Computed values

Task: estimate the HSE06 hybrid DFT result for a Ca dopant on an Al site complexed with a Zr dopant on an Al site in alpha-Al2O3 (charge +2, spin 1, about C1 symmetry, nucleus: Al with 6 O at 1.80 to 2.03 Å, 1.97 Å from the atom with the most spin, mean of 2 alike) (remark: the isotropic part lacks core polarization).
Answer: smallest-magnitude principal value of the ²⁷Al hyperfine tensor -7.54 MHz, principal ²⁷Al hyperfine coupling of second-largest magnitude -7.89 MHz and ²⁷Al principal hyperfine constant Aii (largest in magnitude) -8.64 MHz